First-principles data

At the r²SCAN+rVV10 level, tetragonal MgCsAs [P4/nmm] shows an E_form of -0.86 eV per atom. According to r²SCAN+U, cubic MnCu6O8 [Fm-3m] has a Mn local moment of 4.03 Bohr magnetons.